Calculated properties

We ran r2SCAN on ZnScO (P4/nmm) and found that its crystallographic density Dx is 4.42 g/cm^3, its decomposition energy ΔEd (compound minus competing phases) is 195 meV/atom, its energy of cohesion is 4.89 eV per atom and its DOS(EF) is 0.32 per eV per atom.

We ran r2SCAN on YGa3O6 (Pna21) and found that its crystallographic density Dx is 5.28 g/cm^3, its decomposition energy ΔEd (compound minus competing phases) is 89 meV/atom and its energy of cohesion is 5.46 eV per atom.

When Ba2CrRuO6 (P-6m2) is calculated with r2SCAN, the crystallographic density Dx is 6.50 g/cm^3, the decomposition energy ΔEd (compound minus competing phases) is 15 meV/atom and the energy of cohesion is 5.48 eV per atom.

We ran r2SCAN on SrIrO3 (Cmcm) and found that its crystallographic density Dx is 8.86 g/cm^3, its energy of cohesion is 5.33 eV per atom and its DOS(EF) is 0.275 per eV per atom.

When Hf6Ge (Pbcm) is calculated with r2SCAN, the crystallographic density Dx is 12.55 g/cm^3, the decomposition energy ΔEd (compound minus competing phases) is 150 meV/atom, the energy of cohesion is 6.17 eV per atom and the DOS(EF) is 0.75 per eV per atom.

When BiGeS4 (P21212) is calculated with r2SCAN, the crystallographic density Dx is 4.23 g/cm^3, the decomposition energy ΔEd (compound minus competing phases) is 28 meV/atom and the energy of cohesion is 3.35 eV per atom.

We ran r2SCAN+rVV10 on Cs4CuGaTe4 (P-42m) and found that its crystallographic density Dx is 4.74 g/cm^3, its decomposition energy ΔEd (compound minus competing phases) is 51 meV/atom and its energy of cohesion is 2.97 eV per atom.

When yttrium(III) oxide (R-3c) (nonmagnetic calculation) is calculated with r2SCAN+U, the crystallographic density Dx is 5.15 g/cm^3. As measured, Y2O3 (cubic, Ia-3) has a density of 5.03 g/cm³ (X-ray density).

We ran r2SCAN on Li3YMn2Zr2N6 (Cm) and found that its crystallographic density Dx is 5.05 g/cm^3, its decomposition energy ΔEd (compound minus competing phases) is 93 meV/atom and its energy of cohesion is 5.15 eV per atom.

When LiNbMnAl (F-43m) is calculated with r2SCAN, the crystallographic density Dx is 5.14 g/cm^3, the decomposition energy ΔEd (compound minus competing phases) is 149 meV/atom, the energy of cohesion is 3.78 eV per atom and the DOS(EF) is 0.39 per eV per atom.

We ran r2SCAN on SrTiTeO5 (P4/mmm) and found that its crystallographic density Dx is 4.88 g/cm^3, its decomposition energy ΔEd (compound minus competing phases) is 185 meV/atom and its energy of cohesion is 5.26 eV per atom.

We ran r2SCAN on Au3IrOF4 (P-1) and found that its crystallographic density Dx is 10.76 g/cm^3, its decomposition energy ΔEd (compound minus competing phases) is 54 meV/atom, its energy of cohesion is 3.55 eV per atom and its DOS(EF) is 0.33 per eV per atom.